Simulation summary

LDA predicts that W2Fe3Si (P6_3/mmc) (magnetic configuration: parallel) has a magnetic moment of 0.62 μB/atom. r²SCAN predicts that Rb2TaNbO6 (Imm2) has an electron effective mass of 0.56 m_e. HSE06 predicts that Sr2Ca4SeTe5 (C2/m) (-2% axial strain in the [010] direction) has a longest distance from Te to its first shell of neighbours of 3.308 Å and a mean transverse strain of 0.527 %. HSE06 gives BaAgPb6 (P4/mmm) (on the lattice of BaAgIn6) (remark: doubtful) a density of states within about 0.2 eV of the Fermi level of 0.280 states/eV per atom.